DFT results

Crystal & Case & Theory & Remark & Dissociation energy (T = 0 K) [eV] \\
\hline
reaction SiHF₃⁺(g) → SiF₃(g) + H⁺(g) & - & ωB97M-V//ωB97X-D3(BJ) & not checked against measurements & 4.85 \\
gas-phase dissociation GeCl2(thf)⁻ (in loosely held pieces) → GeCl(thf)⁻ (as loosely held pieces) + Cl & thf: tetrahydrofuran & ωB97M-V//ωB97X-D3(BJ) & not checked against measurements & 4.28 \\
O atom loss from gas-phase ZrOBr⁻ to give ZrBr⁻ & - & ωB97M-V//ωB97X-D3(BJ) & not checked against measurements; spin-contaminated & 8.18 \\
the gas-phase dissociation Mn(OAc)2⁻ → Mn(OAc) + OAc⁻ & - & ωB97M-V//ωB97X-D3(BJ) & not checked against measurements; a ground state's spin is unsure & 1.96 \\
gas-phase dissociation MoMeCl3⁻ → MoMeCl2 + Cl⁻ & - & ωB97M-V//ωB97X-D3(BJ) & not checked against measurements & 2.54 \\
gas-phase dissociation Si(OMe)(OEt)⁻ → Si(OMe)⁻ + OEt & - & ωB97M-V//ωB97X-D3(BJ) & not checked against measurements; a structure keeps a stray imaginary mode; more diffuse functions might bind the anion more; the ion is at best metastable & 4.10 \\
dissociation of gas-phase TiOCl₂⁺ into TiOCl⁺ and Cl & - & ωB97M-V//ωB97X-D3(BJ) & not checked against measurements & 1.46 \\
gas-phase dissociation ZrCp(OH)3⁺ → Zr(OH)3⁺ + Cp & - & ωB97M-V//ωB97X-D3(BJ) & not checked against measurements & 2.06 \\
unimolecular gas-phase decomposition of the rearranged TaCl₃Br₂ monocation to TaCl₂Br₂⁺ + Cl & - & ωB97M-V//ωB97X-D3(BJ) & not checked against measurements & 1.13 \\
the gas-phase dissociation TaClBr⁺ → TaBr⁺ + Cl & - & ωB97M-V//ωB97X-D3(BJ) & not checked against measurements & 4.82 \\
gas-phase dissociation AlMe2(SiMe3)⁻ → AlMe2 + SiMe3⁻ & - & ωB97M-V//ωB97X-D3(BJ) & not checked against measurements & 2.30 \\
the gas-phase dissociation AlH2Ph⁺ → AlH2⁺ + Ph & - & ωB97M-V//ωB97X-D3(BJ) & not checked against measurements & 2.10 \\
the gas-phase dissociation Sn(NEtMe)4⁺ → Sn(NEtMe)3 + NEtMe⁺ (rearranged) & - & ωB97M-V//ωB97X-D3(BJ) & not checked against measurements & 0.79 \\
CrO₂ + OH⁺ product channel in the gas-phase dissociation of CrO₂(OH)⁺ & - & ωB97M-V//ωB97X-D3(BJ) & not checked against measurements; the double hybrid and the other functionals disagree; unsure, as CCSD(T) disagrees & 6.38 \\
gas-phase dissociation TeHEt⁻ (in loosely held pieces) → TeH + C2H5⁻ & - & ωB97M-V//ωB97X-D3(BJ) & not checked against measurements & 2.36 \\
gas-phase dissociation MoOCl(OMe)⁻ → MoO(OMe) + Cl⁻ & - & ωB97M-V//ωB97X-D3(BJ) & not checked against measurements & 2.35 \\